First-principles data

* 4H-carborundum, complex of germanium replacing silicon and boron replacing carbon, 4H polytype, charge +1, spin 1, on the hexagonal site of Si and the quasi-cubic site of C, about C1 symmetry, nucleus: C with 4 Si at 1.89 to 1.90 Å, 3.04 Å from the atom with the most spin: hybrid DFT (HSE06) (remark: the ground state is unsure) principal ¹³C hyperfine value (smallest in size) 0.83 MHz, principal ¹³C hyperfine value (middle in size) 2.72 MHz, principal ¹³C hyperfine value (largest in size) 18.8 MHz, core-polarization part of the isotropic ¹³C hyperfine coupling -7.34 MHz
* carbon in Fd-3m, complex of the vacancy and aluminum on a lattice site, charge -2, spin 1/2, about C2h symmetry, nucleus: C with 4 C at 1.52 to 1.56 Å, 1.52 Å from the atom with the most spin, mean of 4 alike: hybrid DFT (HSE06) principal ¹³C hyperfine value (smallest in size) -2.78 MHz, principal ¹³C hyperfine value (middle in size) -7.19 MHz, principal ¹³C hyperfine value (largest in size) -8.09 MHz, core-polarization part of the isotropic ¹³C hyperfine coupling -0.88 MHz